{"formula": "calcium rhodium aluminum silicide Ca2Rh4AlSi3", "sg": "P-4m2", "xc": "DFT-r2SCAN", "occupation n_4d per Rh atom": 8.5, "occupied Rh 4d band center relative to the Fermi level [eV]": -3.16, "occupation n_3p per Al atom": 2.1, "occupied Al 3p band center relative to the Fermi level [eV]": -3.77, "occupation n_3p per Si atom": 2.9, "occupied Si 3p band center relative to the Fermi level [eV]": -3.79}
{"formula": "lithium thallium thulium chloride LiTlTmCl5", "sg": "C2/c", "xc": "r²SCAN+rVV10", "formation enthalpy [eV atom⁻¹]": -2.18}
{"formula": "intermetallic BaPd5Bi3", "sg": "Cmcm", "xc": "DFT-r2SCAN", "N(E_F) with SOC [per eV per atom]": 0.43}
{"formula": "C5H9O4PS", "sg": "Pna21", "xc": "r²SCAN+rVV10", "occupation n_2p per C atom": 2.7, "occupied C 2p band center relative to the valence band maximum [eV]": -5.04, "occupation n_1s per H atom": 0.7, "occupied H 1s band center relative to the valence band maximum [eV]": -5.11, "occupation n_3p per P atom": 1.4, "occupied P 3p band center relative to the valence band maximum [eV]": -5.78}
{"formula": "Cs2 Cu1 P1 S4", "sg": "Fddd", "xc": "DFT-HSE06", "computed minimum direct band gap [eV]": 3.07, "computed E_g^SOC [eV]": 2.74}
{"formula": "C6HN2OS4", "sg": "Fdd2", "xc": "r²SCAN+rVV10", "spectral position of the reflectivity minimum [nm]": 520, "reflectance at the dip [%]": 6}
{"formula": "intermetallic Ba4PdIn3", "sg": "Pmm2", "xc": "DFT-r2SCAN", "nearest-neighbour bond length d(Pd–In) [angstrom]": 2.76, "first-neighbor distance r(In–In) [angstrom]": 2.94, "nearest-neighbour bond length d(Ba–Pd) [angstrom]": 3.46, "nearest-neighbour bond length d(Ba–In) [angstrom]": 3.49}
{"formula": "intermetallic GdMgAu", "sg": "P-62m", "xc": "DFT-r2SCAN", "nearest-neighbour bond length d(Mg–Au) [angstrom]": 2.79, "nearest-neighbour bond length d(Gd–Au) [angstrom]": 3.10}